* zircon-type hafnium orthosilicate, phosphorus–phosphorus complex (P_Si–P_Si), charge 0, C1 symmetry: HSE06 at r2SCAN's lattice (remark: the structure may be metastable in r2SCAN) mean distance from P to 4 O neighbours (for the defect's P with the shorter distance to its nearest O) 1.538 Å, mean distance from P to 3 O neighbours (for the defect's P with the longer distance to its nearest O) 1.580 Å